First-principles data

| Crystal | Symmetry | Case | Theory | Remark | Result |
|---|---|---|---|---|---|
| V2N | P-31m | In migration by the vacancy mechanism, on V's site, paired with a vacancy of V, rich limits set by the pure elements or spontaneous vacancies, ignoring other compounds | RPBE on r²SCAN geometries | the same calculation in r2SCAN missed its lab check; diffusion in real samples may be far faster | diffusion activation energy at the equilibrium vacancy concentration under V-rich conditions 4.65 eV; diffusion activation energy at the equilibrium vacancy concentration under N-rich conditions 3.37 eV |
| Ta2AlC | No. 194 | Ca diffusion by exchange with a vacancy, from substitutional Ca on the Al sublattice plus an Al vacancy, the most stable pair having Ca on an Ta site | RPBE on r²SCAN geometries | the same calculation in r2SCAN missed its lab check; an upper bound; diffusion in real samples may be far faster | Q with thermal equilibrium vacancies (relative to bulk Al) 3.48 eV |
| HfC | No. 225 | Li diffusion by exchange with a vacancy, Hf sublattice, paired with V_Hf, rich limits at the elemental references or the onset of spontaneous vacancy formation, other compounds not considered | DFT (r2SCAN) | this method missed its lab check; diffusion in real samples may be far faster | diffusion activation energy at the equilibrium vacancy concentration under Hf-rich conditions 10.64 eV; diffusion activation energy at the equilibrium vacancy concentration under C-rich conditions 9.20 eV |
| OsAl | No. 221 | Ni diffusion by exchange with a vacancy, Al sublattice, paired with V_Al, rich limits at the elemental references or the onset of spontaneous vacancy formation, other compounds not considered | PBEsol on r²SCAN geometries | the same calculation in r2SCAN missed its lab check; an upper bound; diffusion in real samples may be far faster | diffusion activation energy at the equilibrium vacancy concentration under Os-rich conditions 6.03 eV; diffusion activation energy at the equilibrium vacancy concentration under Al-rich conditions 6.73 eV |
| RuSi | No. 221 | Cu diffusion by exchange with a vacancy, Si sublattice, paired with V_Si, rich limits at the elemental references or the onset of spontaneous vacancy formation, other compounds not considered | PBEsol on r²SCAN geometries | the same calculation in r2SCAN missed its lab check; may not be converged with the cell's size; diffusion in real samples may be far faster | diffusion activation energy at the equilibrium vacancy concentration under Ru-rich conditions 2.54 eV; diffusion activation energy at the equilibrium vacancy concentration under Si-rich conditions 3.46 eV |
| W | No. 229 | Ca diffusion by exchange with a vacancy, substituting for W, as a complex with a vacant W site | optB86b-vdW on r²SCAN geometries | the same calculation in r2SCAN missed its lab check on differences between solutes | Q with thermal equilibrium vacancies 4.70 eV; E_a for diffusion at constant c_v 1.42 eV |
| MoP | No. 187 | Zn diffusion by exchange with a vacancy, P sublattice, paired with V_P, rich limits at the elemental references or the onset of spontaneous vacancy formation, other compounds not considered | optB86b-vdW on r²SCAN geometries | the same calculation in r2SCAN missed its lab check; diffusion in real samples may be far faster | diffusion activation energy at the equilibrium vacancy concentration under Mo-rich conditions 3.69 eV; diffusion activation energy at the equilibrium vacancy concentration under P-rich conditions 5.06 eV |
| RuAl | Pm-3m | Ir migration by the vacancy mechanism, on Al's site, paired with a vacancy of Al, rich limits set by the pure elements or spontaneous vacancies, ignoring other compounds | optB86b-vdW on r²SCAN geometries | the same calculation in r2SCAN missed its lab check; an upper bound; the vacancy wasn't relaxed in its final electronic state; diffusion in real samples may be far faster | diffusion activation energy at the equilibrium vacancy concentration under Ru-rich conditions 5.26 eV; diffusion activation energy at the equilibrium vacancy concentration under Al-rich conditions 6.52 eV |